{"formula": "antipolar orthorhombic (Pbca) ZrO2 with Ca on 6.25% of the cation sites and Mo on 6.25% of the cation sites", "case": "stress-free, one quasi-random Zr28Ca2Mo2O64 cell", "xc": "HSE06 on r2SCAN+rVV10 geometries", "remark": "not checked against measurements", "highest filled level relative to the polar Pca21 phase's (aligned at the anions) [eV]": -0.08, "lowest empty level relative to the polar Pca21 phase's (aligned at the anions) [eV]": -0.09}
{"formula": "amorphous-phase Ga₂O₃", "case": "Ga atom (neighbours O at 1.85, 1.85 and 1.89 Å; H at 1.57 Å; nearest metal Ga at 2.97 Å; 1.57 Å from the defect) at interstitial H (charge -1; as H on metal; nearest metals Ga at 1.6 Å, Ga at 1.8 Å, Ga at 2.8 Å, Ga at 2.8 Å and Ga at 3.0 Å)", "xc": "HSE06 on r2SCAN geometries", "remark": "such values missed their lab check; a learned potential made the glass; usually not the lowest form at this charge; includes a lasting rearrangement of the glass; the sign means little, as η is near 1", "quadrupole coupling C_Q of ⁷¹Ga [MHz]": 9.9, "field-gradient asymmetry η": 0.92}
{"formula": "reaction of Si(NH₂)(OCH₃)₃ with NH₃ to form Si(NH₂)₂(OCH₃)₂ and CH₃OH in the gas phase", "xc": "PBE0-D3(BJ)//ωB97X-D3(BJ)", "reaction enthalpy at 298 K [kJ/mol]": 41.0}
{"formula": "CdTe (cadmium(II) telluride)", "case": "Ptᵢ center", "xc": "r2SCAN+rVV10 with HSE06 band edges", "remark": "a lower state may be missing", "zero phonon line (electron capture at charge +1) [eV]": 1.13, "relaxation energy (electron capture at charge +1) [eV]": 0.17, "mean phonon energy (electron capture at charge +1) [meV]": 16, "lower bound on the Huang Rhys factor (electron capture at charge +1)": 11.1, "classical barrier to nonradiative capture (electron capture at charge +1) [eV]": 1.30, "emission width at 300 K (electron capture at charge +1) [eV]": 0.23}
{"formula": "ZnO (zinc monoxide)", "case": "Mn_Zn center, 1 × 10^20 defects per cm^3, each with charge +1 and 4 unpaired electrons, no phonon scattering by free carriers", "xc": "PBEsol (partly with r2SCAN force constants) + T-matrix and Boltzmann transport", "remark": "the same calculation in r2SCAN missed its lab check on dopants that give free carriers; the defect's scattering is probably a little low; leaves out scattering by the defect's spin or reorientation; from a small supercell, whose images affect the defect strongly; sensitive to a small gap between the defect's levels", "mean phonon-defect scattering rate (1.5 THz) [ns⁻¹]": 5.0, "mean phonon-defect scattering rate (2 THz) [ns⁻¹]": 43, "mean phonon-defect scattering rate (3 THz) [ns⁻¹]": 29, "mean phonon-defect scattering rate (4 THz) [ns⁻¹]": 30}
{"formula": "hydroxylated anatase TiO₂ (001) facet with 4.7 singly coordinated OH groups per nm²", "case": "surface Ti atom (bonded to 6 O; 1.4 Å below the adsorbate-free surface's top heavy atom) beside the adsorbed product of the step O-H* + Ti(OEt)4 → O-Ti(OEt)3* + EtOH, coverage = 0.78/nm2", "xc": "HSE06 ΔSCF on r2SCAN+rVV10 geometries", "remark": "its lab check passed, but had no case like this; the real surface's full reconstruction is left out; the product may have lower forms; less sure for a transition metal in a compound", "core-level Ti 2p3/2 binding-energy shift (relative to the substrate's own line) [eV]": -0.48}
{"formula": "unpassivated a-Al₂O₃", "case": "one impact of a neutral 35 eV Ar atom, normal incidence, aimed at a point 0.1 Å from the middle of the widest gap between the top atoms, trajectory passing 0.60 Å from O 1.6 Å below the top and 1.78 Å from Al 1.7 Å below the top, slab at 0 K, depth measured down from the host's highest atom, negative above it", "xc": "r2SCAN molecular dynamics", "remark": "one trajectory, not a mean; a learned potential made the glass", "kinetic energy of the slab (at 279.1 fs) [eV]": 9.54}
{"formula": "gas-phase dissociation MnCp(C2Me2)(CO)⁺ → MnCp(C2Me2) + CO⁺", "case": "C2Me2: 2-butyne", "xc": "ωB97M-V//ωB97X-D3(BJ)", "remark": "not checked against measurements; a ground state's spin is unsure", "dissociation energy at 0 K [eV]": 8.24}
{"formula": "diamond cubic Si", "sg": "Fd-3m", "case": "Ga on Si's site next to Se on Si's site, charge 0, spin 1/2, about C3v symmetry, nucleus: Si with 4 Si at 2.35 to 2.36 Å, 3.86 Å from the atom with the most spin, mean of 3 alike", "xc": "PBEsol on HSE06 geometries", "remark": "probably depends on the cell's size; the isotropic part lacks core polarization", "isotropic ²⁹Si hyperfine coupling a [MHz]": -8.12, "axial ²⁹Si hyperfine coupling b (A∥ = a + 2b) [MHz]": -0.59}
{"formula": "gaseous BiOCl", "case": "name: chlorooxobismuth", "xc": "G0W0@ωB97X-D3(BJ)//ωB97X-D3(BJ)", "remark": "not checked against measurements", "binding energy of occupied level 8 (counted from the highest, with levels of like energy grouped) [eV]": 24.6, "binding energy of occupied level 9 (counted from the highest, with levels of like energy grouped) [eV]": 27.5}
{"formula": "amorphous oxide of In and Ga in the atomic ratio 1:2", "case": "In atom (bonded to 6 O; 3.92 Å from the defect) at interstitial H (charge +1; as a hydroxyl; nearest metals In at 2.5 Å, In at 2.5 Å, In at 2.7 Å, Ga at 2.7 Å and Ga at 2.7 Å)", "xc": "LAK on r2SCAN geometries", "remark": "such values missed their lab check, which had only other elements; a learned potential made the glass", "quadrupole coupling C_Q of ¹¹⁵In [MHz]": 322}
{"formula": "bare 4H-SiC(11-20)", "case": "recoil ejection of C from the surface, kick along the outward normal to the C atom, which has 4 C-Si bonds to the surface and lies 1.56 Å below the highest atom, 1.07 nm² cell at 0 K, one trajectory after a recoil of 17.77 eV", "xc": "r2SCAN molecular dynamics", "greatest force pulling the C back [eV/Å]": 11.43, "rise of the C at the greatest force [Å]": 0.71, "angle of its flight from the normal (as the C comes clear) [degrees]": 64, "kinetic energy of its lateral motion (as the C comes clear) [eV]": 2.68, "kinetic energy of the slab (as the C comes clear) [eV]": 1.13, "largest displacement in the slab (as the C comes clear) [Å]": 1.01}
{"formula": "AlF₃ (aluminium trifluoride)", "case": "F recoil, α-AlF₃, CN = 2 (Al), 176 atoms, 0 K, knock-on along the Miller–Bravais direction [0.86 0.14 -1 0.32], 29° from the closest bond, miss distance 0.9 Å to the Al atom 1.6 Å in front, one MD run with 29.7 eV PKA energy", "xc": "r2SCAN molecular dynamics", "time of the highest potential energy [fs]": 63.5, "distance of the struck atom from its site (at the highest potential energy) [Å]": 3.69, "closest Al-Al approach in the cell [Å]": 2.85, "closest Al-F approach in the cell [Å]": 1.22, "closest F-F approach in the cell [Å]": 1.58}
{"formula": "H/β-Si₃N₄(10-10) (4.5 adatoms per nm² on the initially bare surface)", "case": "reaction H(g) → H(surface), 1.32 nm² supercell", "xc": "RPBE//r2SCAN+rVV10", "remark": "not checked against measurements; a rebuilt layer, which a real surface needn't reach", "mean reaction energy (from zero up to this coverage) [eV]": -3.79}
{"formula": "amorphous In-Ga-Zn oxide (In:Ga:Zn = 2:1:2)", "case": "In atom (with a share of the trapped electrons; neighbours O at 2.11, 2.17, 2.22 and 2.31 Å; nearest metal In at 2.84 Å; 2.1 Å from the defect) at an O vacancy with one H 2.9 Å away (charge -1; as H on metal; the missing O was bonded to 2 Ga and 1 Zn; the metals nearest to the vacant site are In at 2.1 Å, In at 2.1 Å, Zn at 2.2 Å, Zn at 3.3 Å and Ga at 3.4 Å)", "xc": "DFT-r2SCAN", "remark": "such values missed their lab check, which had only other elements; a learned potential made the glass; it may ionize in a larger cell; metals trap two of the electrons, and in HSE06 such forms are almost never as stable as charge +1; includes a lasting rearrangement of the glass; the sign means little, as η is near 1", "quadrupole coupling C_Q of ¹¹⁵In [MHz]": -87, "field-gradient asymmetry η": 0.95}
{"formula": "reaction Cu(P(CH3)3)(Cp)* → Cu(cyclo[CCHCHCHCH])(P(CH3)3)* + H* on Cu(111)", "xc": "RPBE//rev-vdW-DF2", "remark": "this method puts whole depositions too far uphill; an adsorbate's ring lies on the surface, and has nearly left its metal", "reaction energy (each species adsorbed separately) [eV]": 0.21}
{"formula": "SiHCl₃ coadsorbed with a pre-existing acetylacetonate adlayer (1.9 acac per nm²) on a Ni/Si-terminated NiSi(111) slab", "case": "1.54 nm² cell, acac: acetylacetonate", "xc": "rev-vdW-DF2", "longest Cl-Si bond length within the adsorbate [Å]": 2.05, "Si-H bond length within the adsorbate [Å]": 1.47}
{"formula": "amorphous WO3", "case": "reaction W-O + H2S → W-SH + H-O of one molecule with one W-O bond, at one 1.93 Å bond picked as typical, with the attacked W bonded to 6 O, and the leaving O to 2 W at an angle of 109° to the bond", "xc": "r2SCAN+rVV10", "remark": "a learned potential made the glass; its cells are open ones, with large voids; the attacked bond doesn't fully break", "calculated gap of the cell at Γ (in the product) [eV]": 1.78}
{"formula": "amorphous oxide of Ga and Zn in the atomic ratio 1:5", "case": "O atom (bonded to 1 Ga and 2 Zn; 3.69 Å from the defect) at an O vacancy holding one H (charge +1; as H on metal; the missing O was bonded to 5 Zn; nearest metals Zn at 1.9 Å, Zn at 2.3 Å, Zn at 2.3 Å, Zn at 2.4 Å and Zn at 2.7 Å)", "xc": "LAK on r2SCAN geometries", "remark": "such values missed their lab check; a learned potential made the glass", "quadrupole coupling C_Q of ¹⁷O [MHz]": 3.98}
{"formula": "GaP (gallium monophosphide)", "case": "Ru_Ga center, charge -1, spin 1, about C3v symmetry, nucleus: Ga with 4 P at 2.37 to 2.38 Å, 3.84 Å from the atom with the most spin, mean of 3 alike", "xc": "DFT-HSE06", "remark": "the ground state is unsure; the isotropic part lacks core polarization", "principal ⁶⁹Ga hyperfine value (smallest in size) [MHz]": 56.6, "principal ⁶⁹Ga hyperfine value (middle in size) [MHz]": 57.1, "principal ⁶⁹Ga hyperfine value (largest in size) [MHz]": 63.3}
{"formula": "shorted FeCAP made of (001)-oriented Pca21 Hf₀.₅Zr₀.₅O₂ and (100)-oriented, oxygen-terminated RuO₂ electrodes", "case": "8 cation planes thick, ordered alloy, rutile RuO2 strained to fit the film, abrupt single-domain model, polarization counted from cubic fluorite, with 1/2 O removed and 1/2 N added for each outermost cation at its top interface, polarized toward the top interface, at the interface that the polarization points away from", "xc": "r2SCAN+rVV10", "remark": "not checked against measurements; an electrode reconstructed; the film became distorted at an interface; the film reconstructed here", "areal density of contacts from the film's O to the electrode's Ru [per nm²]": 7.6, "shortest length of contacts from the film's O to the electrode's Ru [Å]": 1.83, "mean length of contacts from the film's O to the electrode's Ru [Å]": 1.93, "areal density of contacts from the film's Hf to the electrode's O [per nm²]": 6.3, "shortest length of contacts from the film's Hf to the electrode's O [Å]": 2.09, "mean length of contacts from the film's Hf to the electrode's O [Å]": 2.34}
{"formula": "interstitial O near the interface of Al2O3 on cation-terminated In0.5Ga0.5As(001)", "case": "6.0 Å into the In0.5Ga0.5As from interface 2, the lower cation-terminated (001) face of In0.5Ga0.5As against Al2O3, bonded to 1 As + 1 Ga + 1 In at charge +2, bonded to 2 Ga + 2 In at charge -2", "xc": "TASK", "remark": "one site in one model; one charge is only metastable; its depth differs with its charge; the same calculation in HSE06 missed its lab check", "transition level above valence band of In0.5Ga0.5As (+2/+1) [eV]": -0.07, "transition level above valence band of In0.5Ga0.5As (+2/0) [eV]": -0.16, "transition level above valence band of In0.5Ga0.5As (+1/0) [eV]": -0.25, "transition level above valence band of In0.5Ga0.5As (0/-2) [eV]": 0.95}
{"formula": "third intermediate in the aqueous cleavage of the Si-O bond of SiF3-OSiH3 (a cluster model of SiO2) by H2O2 (keeping its O-O bond)", "case": "3 further explicit waters, etchant at 1 mol/L, associative path; at this point: adduct", "xc": "ωB97M-V/SMD//B3LYP-D4", "Si-O Wiberg bond order (bond to the leaving group)": 0.40, "intrinsic atomic orbital charge on the central Si [e]": 1.96, "intrinsic atomic orbital charge on the leaving O [e]": -0.83}
{"formula": "reactant complex of the gas-phase ligand exchange Mo(N(CH3)2)4 + SiH2I2 → Mo(N(CH3)2)3I + SiH2IN(CH3)2", "case": "spin singlet", "xc": "ωB97X-V", "Mo-N distance (bond that the reaction breaks) [Å]": 2.17, "Mo-N Mayer bond order (bond that the reaction breaks)": 0.49, "Si-I distance (bond that the reaction breaks) [Å]": 2.47, "Si-I Mayer bond order (bond that the reaction breaks)": 1.11, "Mo-I distance (bond that the reaction forms) [Å]": 4.49, "Mo-I Mayer bond order (bond that the reaction forms)": 0.03}